DFT results

Within GGA-PBEsol, the band of the O-H stretch of weakly hydrogen-bonded OH bonded to Hf and Si (one mode per cell) at the reacting site after the step O-Hf(OMe)3* + H2S → O-Hf(OMe)2(SH)* + MeOH (earlier: Hf(OMe)4 monomer binds at O-H and loses OMe as MeOH) on α-cristobalite SiO2(101) with 4.9 single silanols per nm² (1.6 nm² cell) (remark: the product may have lower forms) is found to have an avg. bond length (stretching bonds) of 0.995 Å. The band of the antisymmetric Hf-O stretch of O bonded to two Hf and Ru (mixed with the antisymmetric Hf-O stretch of O bonded to three Hf and Ru; Ru-C stretch of CH bonded to two C and Ru; one mode per cell) at the reacting site after the step O-H* + RuCp2 → O-Ru(C5H5)* + CpH on HfO₂(-111) (monoclinic, hydroxylated, terminal OH 2.3/nm², bridging OH 2.3/nm²) (1.3 nm² surface cell) was studied in GGA-PBEsol (remark: the product may have lower forms), where its avg. bond length (stretching bonds) equals 2.062 Å. The band of the N-H stretch of weakly hydrogen-bonded NH2 bonded to Hf and Si (the higher in wavenumber of 2 such; one mode per cell) at the reacting site after the step N-H* + HfBr4 → N-HfBr3* + HBr on (0001)-oriented β-Si₃N₄ with 6.0 NH₂ and 6.0 NH surface species per nm² (1.5 nm² surface cell) was studied in GGA-PBEsol (remark: the product may have lower forms), where its avg. bond length (stretching bonds) equals 1.027 Å. Within rev-vdW-DF2, the band of the Hf-N stretch of N bonded to two C and Hf (mixed with the motion of the slab's own bonds; the lower in wavenumber of 2 such; one mode per cell) at the reacting site after the step N-H* + Hf(NEtMe)4 → N-Hf(NEtMe)3* + HNEtMe on Si(100)-(2×1):H,NH₂ (one of each per dimer, NH₂ at the same end of every dimer in a row) (1.2 nm² surface cell) (remark: the product may have lower forms) is found to have an avg. bond length (stretching bonds) of 2.080 Å. Within rev-vdW-DF2, the band of the antisymmetric B-H stretch of BH2 bonded to two Si (one mode per cell) at the reacting site after the step B2H6(g) → BH3* + BH3(g) (at the two atoms of one dimer (bare Si and bare Si)) on otherwise H-saturated 2×1 Si₀.₂₅Ge₀.₇₅(001) surface (2.5 nm² surface cell) (remark: the product may have lower forms) is found to have an avg. bond length (stretching bonds) of 1.207 Å. The band of the C-C stretch of CH bonded to two C and Pt (mixed with the bend of CH bonded to two C and Pt; C-C stretch of CH3 bonded to C; the highest in wavenumber of 3 such; one mode per cell) at the reacting site after the step Pt(MeCp)Me3 → Pt(MeCp)Me2* + Me* on Ru(0001), with a quarter layer of O in hcp hollows (2×2) (1.0 nm² surface cell) was studied in GGA-PBEsol (remark: the product may have lower forms), where its avg. bond length (stretching bonds) equals 1.427 Å. The band of the Ge-H stretch of GeH bonded to three Ge (4 modes per cell) at the reacting site before the step S-H* + HfCl4 → S-HfCl3* + HCl on Ge(100)-(2×1), with one SH and one H on each dimer, and every SH on the same side of the row (1.3 nm² cell) was studied in r²SCAN+rVV10, where its avg. bond length (stretching bonds) equals 1.539 Å and its Cartesian interatomic force constant along the bond equals 15.3 eV/Å². The band of the antisymmetric Ir-O stretch of O bonded to three Ir (2 modes per cell) at the reacting site after the step MoO2Cl2 → MoOCl2* + O* on pristine Ir(111) (1.0 nm² surface cell) was studied in r²SCAN+rVV10 (remark: the product may have lower forms), where its avg. bond length (stretching bonds) equals 2.047 Å and its Cartesian interatomic force constant along the bond equals 7.9 eV/Å². Within GGA-PBEsol, the band of the O-H stretch of weakly hydrogen-bonded OH bonded to Mo and Si (2 modes per cell) at the reacting site after the step O-H* + MoO2Cl2 → O-MoO2Cl* + HCl on 4H-SiC(0001) surface with each topmost Si atom terminated by one OH group (1.0 nm² surface cell) (remark: an idealized termination; the product may have lower forms) is found to have an avg. bond length (stretching bonds) of 0.993 Å.